Formula	Symmetry	System	Theory	Remark	Result
Hf4AuCu2Ga	R-3m	-	vdW-DF	doubtful: it includes the strain energy of another functional's geometry	formation energy from the elements -0.20 eV per atom
Hf2WS5Te	P3m1	-	vdW-DF3-opt1	-	formation energy from the elements -1.16 eV per atom
SrMg5	P6/mmm	-	BLYP	-	bulk modulus K 28 GPa
Mn5Ni	Amm2	+2% strain applied along the [010] axis	r2SCAN meta-GGA	-	average DOS within approximately ±0.2 eV of the Fermi level 1.262 states/eV per atom; strain energy per atom 3.542 meV atom⁻¹; tension-positive uniaxial stress 5.432 GPa